Computed values

crystal & space group & functional & result \\
\hline
LaPtAl2Si & I4mm & DFT-r2SCAN & lanthanum 5d occupation number per atom 2.3; La 5d-band center vs. E_F (occupied states) -2.70 eV; lanthanum 4f occupation number per atom 0.2; La 4f-band center vs. E_F (occupied states) -1.95 eV; platinum 5d occupation number per atom 9.0; Pt 5d-band center vs. E_F (occupied states) -4.23 eV \\
TlGaGeF6 & C2 & DFT-r2SCAN & gallium 4p occupation number per atom 0.6; normalized first moment of the occupied Ga 4p projected density of states about the VBM -4.42 eV; germanium 4s occupation number per atom 1.7; normalized first moment of the occupied Ge 4s projected density of states about the VBM -3.67 eV; germanium 4p occupation number per atom 0.9; normalized first moment of the occupied Ge 4p projected density of states about the VBM -3.37 eV \\
RbAgCdSe₂ & Cmme & r2SCAN+rVV10 & selenium 4p occupation number per atom 5.1; normalized first moment of the occupied Se 4p projected density of states about the VBM -1.95 eV \\
Sr₂Eu₂SnF₁₀ & I4/mmm & DFT-r2SCAN & tin 5p occupation number per atom 0.7; Sn 5p-band center vs. E_F (occupied states) -8.27 eV; fluorine 2p occupation number per atom 5.6; F 2p-band center vs. E_F (occupied states) -7.64 eV \\
silver hexafluorophosphate (AgPF₆) & Fm3̄m & DFT-r2SCAN & silver 4d occupation number per atom 10; normalized first moment of the occupied Ag 4d projected density of states about the VBM -0.38 eV; phosphorus 3p occupation number per atom 0.8; normalized first moment of the occupied P 3p projected density of states about the VBM -7.69 eV; fluorine 2p occupation number per atom 5.6; normalized first moment of the occupied F 2p projected density of states about the VBM -4.42 eV \\
MnNb3Te6 & P6322 & r2SCAN+rVV10 & manganese 3d occupation number per atom 5.5; Mn 3d-band center vs. E_F (occupied states) -3.53 eV; niobium 4d occupation number per atom 4.4; Nb 4d-band center vs. E_F (occupied states) -2.26 eV; tellurium 5s occupation number per atom 1.7; Te 5s-band center vs. E_F (occupied states) -11.58 eV \\
LaCoAl & Pnma & DFT-r2SCAN & lanthanum 5d occupation number per atom 2.5; La 5d-band center vs. E_F (occupied states) -2.09 eV; lanthanum 4f occupation number per atom 0.2; La 4f-band center vs. E_F (occupied states) -1.17 eV; cobalt 3d occupation number per atom 8.0; Co 3d-band center vs. E_F (occupied states) -1.24 eV \\
SnN₂F₄ & P1̄ & r2SCAN+rVV10 & tin 5s occupation number per atom 0.6; normalized first moment of the occupied Sn 5s projected density of states about the VBM -5.85 eV; tin 5p occupation number per atom 0.7; normalized first moment of the occupied Sn 5p projected density of states about the VBM -3.56 eV; nitrogen 2p occupation number per atom 3.0; normalized first moment of the occupied N 2p projected density of states about the VBM -1.63 eV \\
Ba₄RhI₂Cl & P2/m & r2SCAN+rVV10 & barium 5p occupation number per atom 6.0; Ba 5p-band center vs. E_F (occupied states) -14.71 eV; rhodium 4d occupation number per atom 9.0; Rh 4d-band center vs. E_F (occupied states) -2.14 eV; iodine 5p occupation number per atom 5.7; I 5p-band center vs. E_F (occupied states) -5.23 eV \\
La₅Mg₈Ge₈ & C2/m & DFT-r2SCAN & germanium 4p occupation number per atom 3.7; Ge 4p-band center vs. E_F (occupied states) -2.44 eV \\
VCoPt₃ & C2/c & DFT-r2SCAN & vanadium 3d occupation number per atom 3.8; V 3d-band center vs. E_F (occupied states) -2.27 eV; cobalt 3d occupation number per atom 7.6; Co 3d-band center vs. E_F (occupied states) -2.79 eV; platinum 5d occupation number per atom 8.9; Pt 5d-band center vs. E_F (occupied states) -3.94 eV \\
Ca2CuGeSi2 & Fmmm & DFT-r2SCAN & copper 3d occupation number per atom 9.8; Cu 3d-band center vs. E_F (occupied states) -3.58 eV; germanium 4s occupation number per atom 1.4; Ge 4s-band center vs. E_F (occupied states) -9.09 eV; germanium 4p occupation number per atom 3.6; Ge 4p-band center vs. E_F (occupied states) -2.96 eV \\
Sr₂Rh₄PdSb₃ & P4̄m2 & DFT-r2SCAN & antimony 5p occupation number per atom 3.5; Sb 5p-band center vs. E_F (occupied states) -3.84 eV \\
K₃VO₃S & P2₁/m & DFT-r2SCAN & sulfur 3p occupation number per atom 5.0; normalized first moment of the occupied S 3p projected density of states about the VBM -0.78 eV \\
CaIn₂CrF₆ & Pmmn & r2SCAN+U & fluorine 2p occupation number per atom 5.7; normalized first moment of the occupied F 2p projected density of states about the VBM -5.42 eV \\
V₂(HPO₄)₃(PO₄) & P1 & r2SCAN+U & oxygen 2p occupation number per atom 5.0; normalized first moment of the occupied O 2p projected density of states about the VBM -3.72 eV \\